Simulation summary

compound & space group & case & functional & remark & Fermi contact term for ⁶⁹Ga [MHz] & ⁶⁹Ga anisotropic hyperfine parameter b (A∥ = a + 2b) [MHz] \\
\hline
GaN & - & scandium–vacancy defect pair (ScGa–VGa), charge -1, spin 1, about Cs symmetry, nucleus: Ga with 4 N at 1.92 to 1.94 Å, 1.93 Å from the atom with the most spin, mean of 2 alike & HSE06 & the isotropic part lacks core polarization & -48.4 & 1.72 \\
β-Ga$_{2}$O$_{3}$ & C2/m & hafnium–vacancy defect pair (HfGa–VGa), charge 0, spin 1, on the Ga site with 4 O at a mean 1.84 Å and the Ga site with 4 O at a mean 1.84 Å, about C2h symmetry, nucleus: Ga with 4 O at 1.83 to 1.88 Å, 3.28 Å from the atom with the most spin, mean of 4 alike & HSE06 & the isotropic part lacks core polarization & -1.42 & 0.20 \\